When a neutral calcium monovacancy (next to 10 Ag and 8 Zn) in Ca2Ag5Zn5 (space group Pmmm) (simulation box of 24 atoms) is calculated with PBEsol, the electronic density of states near the Fermi level (within about 0.4 eV) is 0.413 states/eV per atom. We ran r2SCAN+SOC on a neutral S vacancy (site 2 of 2) in SnSTe (space group C2) (24-atom cell) and found that its electronic density of states near the Fermi level (within about 0.4 eV) is 0.251 states/eV per atom. We ran r2SCAN+SOC on Y4GeBiTe2 (space group P2/m) and found that its electronic density of states near the Fermi level (within about 0.4 eV) is 0.289 states/eV per atom. We ran HSE06 on MgZr6Bi2 (space group P31m) and found that its electronic density of states near the Fermi level (within about 0.4 eV) is 0.533 states/eV per atom.